Computed values

crystal, space group, theory, result
Ba1 Ni4 Si12, No. 204, r²SCAN, mean atoms-in-molecules (AIM) charge on Ba 1.13 e; mean atoms-in-molecules (AIM) charge on Ni -0.81 e; mean atoms-in-molecules (AIM) charge on Si 0.18 e
B4 Co3 Ru3 Y2, No. 10, r²SCAN, mean atoms-in-molecules (AIM) charge on Y 1.66 e; mean atoms-in-molecules (AIM) charge on Co -0.09 e; mean atoms-in-molecules (AIM) charge on Ru -0.47 e; mean atoms-in-molecules (AIM) charge on B -0.41 e
terbium disulfide, No. 14, r²SCAN, mean atoms-in-molecules (AIM) charge on Tb 1.95 e; mean atoms-in-molecules (AIM) charge on S -0.98 e
Ce2 Cs1 Ni1 S5, No. 71, r²SCAN, mean atoms-in-molecules (AIM) charge on Cs 0.80 e; mean atoms-in-molecules (AIM) charge on Ce 1.94 e; mean atoms-in-molecules (AIM) charge on Ni 0.86 e; mean atoms-in-molecules (AIM) charge on S -1.11 e
C30H22F10N2O4, No. 2, r2SCAN+rVV10, mean atoms-in-molecules (AIM) charge on C 0.37 e; mean atoms-in-molecules (AIM) charge on H 0.14 e; mean atoms-in-molecules (AIM) charge on O -1.22 e; mean atoms-in-molecules (AIM) charge on N -1.34 e; mean atoms-in-molecules (AIM) charge on F -0.67 e
Ba3 O9 Ru2 Ta1, No. 194, r²SCAN, mean atoms-in-molecules (AIM) charge on Ba 1.61 e; mean atoms-in-molecules (AIM) charge on Ru 1.61 e; mean atoms-in-molecules (AIM) charge on Ta 2.92 e; mean atoms-in-molecules (AIM) charge on O -1.22 e
body-centered cubic radium, -, r²SCAN, mean atoms-in-molecules (AIM) charge on Ra 0.00 e
Au1 Mo1 Ti3, No. 63, r²SCAN, mean atoms-in-molecules (AIM) charge on Ti 0.95 e; mean atoms-in-molecules (AIM) charge on Mo -0.93 e; mean atoms-in-molecules (AIM) charge on Au -1.93 e
Ga6 Ti1 Zr1, No. 123, r²SCAN, mean atoms-in-molecules (AIM) charge on Zr 1.29 e; mean atoms-in-molecules (AIM) charge on Ti 1.19 e; mean atoms-in-molecules (AIM) charge on Ga -0.41 e
As3 Ca1 Fe4, No. 62, r²SCAN, mean atoms-in-molecules (AIM) charge on Ca 1.42 e; mean atoms-in-molecules (AIM) charge on Fe 0.42 e; mean atoms-in-molecules (AIM) charge on As -1.03 e
Co1 Ni7 Si8, No. 2, r²SCAN, mean atoms-in-molecules (AIM) charge on Co -0.58 e; mean atoms-in-molecules (AIM) charge on Ni -0.52 e; mean atoms-in-molecules (AIM) charge on Si 0.52 e
hexagonal Rb3Bi, -, r2SCAN+rVV10, mean atoms-in-molecules (AIM) charge on Rb 0.66 e; mean atoms-in-molecules (AIM) charge on Bi -1.99 e
In1 Na5 Se4, No. 11, r2SCAN+rVV10, mean atoms-in-molecules (AIM) charge on Na 0.84 e; mean atoms-in-molecules (AIM) charge on In 1.09 e; mean atoms-in-molecules (AIM) charge on Se -1.32 e
Pt1 Ta1 Te5, No. 63, r2SCAN+rVV10, mean atoms-in-molecules (AIM) charge on Pt -0.48 e; mean atoms-in-molecules (AIM) charge on Ta 1.40 e; mean atoms-in-molecules (AIM) charge on Te -0.18 e
Ca2 Pt1 Si3, No. 191, r²SCAN, mean atoms-in-molecules (AIM) charge on Ca 1.43 e; mean atoms-in-molecules (AIM) charge on Pt -1.81 e; mean atoms-in-molecules (AIM) charge on Si -0.35 e
Al1 Co1 Fe1 Ir1, No. 216, r²SCAN, mean atoms-in-molecules (AIM) charge on Fe 0.63 e; mean atoms-in-molecules (AIM) charge on Co -0.32 e; mean atoms-in-molecules (AIM) charge on Ir -2.41 e; mean atoms-in-molecules (AIM) charge on Al 2.10 e